Computed values

## HfO2 (Pca21), interstitial Ag
HSE results
remark: further charges may be stable
(+2/+3) CTL above the VBM: 0.71 eV
(+2/+3) CTL below the CBM: 5.37 eV
(+1/+2) CTL above the VBM: 1.25 eV
(+1/+2) CTL below the CBM: 4.84 eV
(−1/+1) CTL above the VBM: 4.47 eV
(−1/+1) CTL below the CBM: 1.61 eV

## gallium mononitride, defect pair of an indium dopant on a gallium site and a vacancy on the gallium sublattice (InGa–VGa)
r²SCAN results
remark: In_Ga–v_Ga(+1) can rearrange into a lower defect; In_Ga–v_Ga can rearrange into a lower defect
(0/+1) CTL above the VBM: 0.02 eV

## wurtzite GaAs (P63mc), V on Ga's site
HSE results
(−1/0) CTL above the VBM: 1.11 eV
(−1/0) CTL below the CBM: 0.24 eV
lab value: GaAs (F-43m): defect level above the valence band 1.29 eV (for V, single acceptor (0/-)), defect level below the conduction band 0.14 eV (for V, acceptor, substitutional, DLTS)

## triclinic La3Mo4O16F (P-1), chlorine dopant on an oxygen site (ClO), 2i site at (0.45, 0.83, 0.0)
HSE results
(0/+1) CTL above the VBM: 3.72 eV
(0/+1) CTL below the CBM: 1.37 eV

## monoclinic Cs2Ac2ZrSe6 (C2/m), zirconium-on-actinium antisite defect (ZrAc)
HSE results
remark: further charges may be stable
(0/+1) CTL above the VBM: 2.36 eV
(0/+1) CTL below the CBM: 0.32 eV

## tetragonal hafnium germanate (I41/a), nitrogen dopant on an oxygen site (NO)
HSE results
remark: further charges may be stable
(+2/+3) CTL above the VBM: 1.03 eV
(+2/+3) CTL below the CBM: 5.21 eV
(+1/+2) CTL above the VBM: 1.50 eV
(+1/+2) CTL below the CBM: 4.74 eV
(0/+1) CTL above the VBM: 1.78 eV
(0/+1) CTL below the CBM: 4.47 eV

## tetragonal MgSnP2 (I-42d), phosphorus-on-tin antisite defect (PSn)
HSE results
remark: further charges may be stable
(0/+1) CTL above the VBM: 1.78 eV
(0/+1) CTL below the CBM: 0.32 eV
(−1/0) CTL above the VBM: 2.05 eV
(−1/0) CTL below the CBM: 0.05 eV

## ZnBeGe2N4 (I-4), C on N's site
DD-RSH-CAM results
(0/+1) CTL above the VBM: 0.26 eV
(0/+1) CTL below the CBM: 4.10 eV
(−1/0) CTL above the VBM: 1.97 eV
(−1/0) CTL below the CBM: 2.39 eV

## Mg2GaPN4 (Pmn21), Ga vacancy
r²SCAN with HSE06 band edges results
(−3/−2) CTL above the VBM: 2.47 eV
(−3/−2) CTL below the CBM: 1.58 eV

## tetragonal scheelite BiVO4 (I41/a), N on O's site
HSE results
(+2/+3) CTL above the VBM: 1.52 eV
(+2/+3) CTL below the CBM: 1.77 eV

## monoclinic Cu2ZnSiTe2S2 (C2), nitrogen dopant on a tellurium site (NTe)
r²SCAN with HSE06 band edges results
(−1/0) CTL above the VBM: 0.08 eV
(−1/0) CTL below the CBM: 1.70 eV

## orthorhombic ZnBe2S3 (Fdd2), vacancy on the sulfur sublattice (VS), Wyckoff position 16b at (0.02, 0.42, 0.62)
HSE results
(0/+2) CTL above the VBM: 1.64 eV
(0/+2) CTL below the CBM: 2.46 eV
(−1/0) CTL above the VBM: 3.86 eV
(−1/0) CTL below the CBM: 0.24 eV
(−2/−1) CTL above the VBM: 3.94 eV
(−2/−1) CTL below the CBM: 0.16 eV

## rhombohedral ScSbSe3 (R3m), fluorine dopant on a selenium site (FSe), Wyckoff site 3a, x = 0, y = 0, z = 0.38
r²SCAN+rVV10 with HSE06 band edges results
(−1/+1) CTL above the VBM: 0.75 eV
(−1/+1) CTL below the CBM: 0.49 eV

## monoclinic InAlTe3 (Cc), tin dopant on an indium site (SnIn)
r²SCAN+rVV10 with HSE06 band edges results
(0/+1) CTL above the VBM: 0.81 eV
(0/+1) CTL below the CBM: 0.79 eV
(−1/0) CTL above the VBM: 1.02 eV
(−1/0) CTL below the CBM: 0.58 eV

## Ga2Si2O7 (P21/c), N on O's site, site 4e at 0.1 0.21 0.31
HSE results
remark: further charges may be stable
(−1/0) CTL above the VBM: 2.83 eV
(−1/0) CTL below the CBM: 3.00 eV

## chalcopyrite magnesium silicon arsenide, vacancy on the arsenic sublattice (VAs)
DD-RSH-CAM results
(−1/0) CTL above the VBM: 1.16 eV
(−1/0) CTL below the CBM: 0.76 eV

## orthorhombic CsYCdSe3 (Cmcm), cadmium-on-yttrium antisite defect (CdY)
HSE results
remark: further charges may be stable
(−1/+1) CTL above the VBM: 0.61 eV
(−1/+1) CTL below the CBM: 2.53 eV

## monoclinic Ca3Ga2N4 (C2/c), magnesium dopant on a gallium site (MgGa)
r²SCAN with HSE06 band edges results
remark: further charges may be stable
(−1/0) CTL above the VBM: 0.33 eV
(−1/0) CTL below the CBM: 2.85 eV

## tetragonal Ba4Hf3O10 (I4/mmm), barium-on-hafnium antisite defect (BaHf), on the 4e position, fractional coordinates 0, 0, 0.14
r²SCAN with HSE06 band edges results
remark: further charges may be stable
(−2/0) CTL above the VBM: 1.81 eV
(−2/0) CTL below the CBM: 3.38 eV

## double perovskite strontium zinc tungstate (P21/c), niobium dopant on a tungsten site (NbW)
HSE results
remark: The perfect crystal gains by a distortion that a defect or a carrier set off in another calculation, so it is probably unstable at 0 K, and these numbers are for the undistorted form
(−1/+1) CTL above the VBM: 0.93 eV
(−1/+1) CTL below the CBM: 3.65 eV

## wolframite-type zinc tungsten oxide, zinc-on-tungsten antisite defect (ZnW)
r²SCAN with HSE06 band edges results
(−4/−3) CTL above the VBM: 2.72 eV
(−4/−3) CTL below the CBM: 1.67 eV

## AgMg2InS4 (I-42m), S vacancy
r²SCAN with HSE06 band edges results
remark: further charges may be stable
(0/+2) CTL above the VBM: 1.07 eV
(0/+2) CTL below the CBM: 1.75 eV

## trigonal CaAs2O6 (P-31m), silicon dopant on an arsenic site (SiAs)
HSE results
remark: further charges may be stable
(−1/0) CTL above the VBM: 1.28 eV
(−1/0) CTL below the CBM: 4.43 eV

## tetragonal hafnium(IV) silicate (I41/amd), defect pair of a phosphorus dopant on a silicon site and a vacancy on the oxygen sublattice (PSi–VO)
r²SCAN results
(+1/+3) CTL above the VBM: 1.43 eV
(−1/+1) CTL above the VBM: 4.89 eV
(−3/−1) CTL above the VBM: 4.95 eV